DFT results

At the GGA-PBEsol level, HoRhIn in P-62m, No. 189 shows an enthalpy of formation of -0.76 eV/atom.
At the r2SCAN+rVV10 level, KAsSe<sub>2</sub> in Cc, No. 9 shows an enthalpy of formation of -0.71 eV/atom.
At the r2SCAN+rVV10 level, Sc<sub>4</sub>Sb<sub>3</sub>Te in P6<sub>3</sub>/mmc, No. 194 shows an enthalpy of formation of -1.21 eV/atom.
At the r2SCAN+rVV10 level, half-Heusler TiRhSb in F-43m (no spin) shows an enthalpy of formation of -0.94 eV/atom.
According to HSE06+D3, Y<sub>2</sub>SiTe in R-3m, No. 166 has an enthalpy of formation of -1.35 eV/atom.
According to r2SCAN meta-GGA, BaYNi in Cmcm has an enthalpy of formation of -0.12 eV/atom.
According to r2SCAN+rVV10, Ca2Zn6Al in R-3m has an enthalpy of formation of -0.26 eV/atom.
According to r2SCAN meta-GGA, Ba<sub>3</sub>O in R-3, No. 148 has an enthalpy of formation of -1.25 eV/atom.
At the GGA-PBEsol level, BaNi3Si2 in P63/mmc shows an enthalpy of formation of -0.54 eV/atom.
According to r2SCAN+rVV10, ordered ZnTe<sub>0.25</sub>Se<sub>0.75</sub> in R3m, No. 160 has an enthalpy of formation of -0.73 eV/atom.
At the r2SCAN meta-GGA level, Y<sub>2</sub>Co<sub>2</sub>In in Cmmm, No. 65 shows an enthalpy of formation of -0.34 eV/atom.
According to r2SCAN+rVV10, Ti<sub>3</sub>Zn<sub>3</sub>N in Fd-3m, No. 227 has an enthalpy of formation of -0.83 eV/atom.
According to r2SCAN meta-GGA, TiNbOs in Cmcm has an enthalpy of formation of -0.53 eV/atom.
At the r2SCAN+rVV10 level, GaS<sub>2</sub> in C2/m, No. 12 shows an enthalpy of formation of -0.53 eV/atom.
At the r2SCANh level, Ca<sub>7</sub>Cu<sub>16</sub>CrS<sub>16</sub> in C2/m, No. 12 shows an enthalpy of formation of -1.07 eV/atom.
At the r2SCAN meta-GGA level, Y<sub>27</sub>SiB<sub>53</sub> in P-6m2, No. 187 shows an enthalpy of formation of -0.63 eV/atom.
According to r2SCAN+rVV10, Zn4Se3S in P-43m has an enthalpy of formation of -0.86 eV/atom.
At the r2SCAN meta-GGA level, YRh3 in P63/mmc shows an enthalpy of formation of -0.60 eV/atom.
According to r2SCAN meta-GGA, RhAsS in P213 has an enthalpy of formation of -0.74 eV/atom.
At the r2SCAN meta-GGA level, Y<sub>8</sub>As<sub>3</sub>S<sub>4</sub> in C2/m, No. 12 shows an enthalpy of formation of -1.94 eV/atom.
At the r2SCAN+rVV10 level, BaMgPb<sub>11</sub> in C2/m, No. 12 shows an enthalpy of formation of -0.13 eV/atom.
According to r2SCAN meta-GGA, K<sub>3</sub>SiO<sub>3</sub>(NH<sub>2</sub>) in P-1, No. 2 has an enthalpy of formation of -1.71 eV/atom.
At the GGA-PBEsol level, Y<sub>3</sub>In in P6<sub>3</sub>/mmc, No. 194 shows an enthalpy of formation of -0.31 eV/atom.
According to r2SCAN+rVV10, ordered GeTe<sub>0.5</sub>S<sub>0.5</sub> in P2<sub>1</sub>/m, No. 11 has an enthalpy of formation of -0.10 eV/atom.